Computed values

SnCdSi2O6 [C2/c], -2.4% biaxial strain in the (001) plane
functional: TPSS
hole mass (harmonic mean over directions): 1.248 m_e

ordered Ge0.5Si2.5N4 [Pm], -1.2% biaxial strain in the (001) plane
functional: vdW-DF-cx
hole mass (harmonic mean over directions): 1.080 m_e